Computed values

With HSE06, we obtain for AgCuZn2 [I4/mmm] (remark: doubtful: it includes the strain energy of another functional's geometry) a formation energy from the elements of -0.05 eV per atom.

Calculations on Sr2MnSnO6 [I4/m] (+2.4% biaxial strain in the (001) plane) with AK13 yield a magnetization M of 0.30 Bohr magnetons per atom.

Experimentally, KTaO3 (perovskite, Pm-3m) has a static permittivity of 243 (295 K). Calculations on KTaO3 (potassium tantalum oxide) [Cmmm] with r2SCAN (remark: doubtful: two programs disagree under PBEsol) yield a static dielectric constant ε_0 of 98.0.

With rVV10, we obtain for O [P42/mnm] an atomic volume of 17.5 Å^3/atom.

With SCAN+rVV10, we obtain for Mo1 S3 Te1 V1 [P3m1] a formation energy from the elements of -0.84 eV per atom.

With PET-OMAD-S (machine-learned potential), we obtain for the Hf-Rh-Zn compound Hf2RhZn [Fm-3m] a formation energy from the elements of -0.48 eV per atom.

With optPBE-vdW, we obtain for CrMo2Fe6Si3 (chromium molybdenum iron silicide) [Immm] (remark: doubtful: it includes the strain energy of another functional's geometry) an excess enthalpy over a mechanical mixture of Fm-3m CrFe2Si and Fm-3m MoFe2Si of 2.118 meV per atom.

With PET-OMat-S (machine-learned potential), we obtain for In2AlP3 [C2221] an atomic volume of 24.3 Å^3/atom.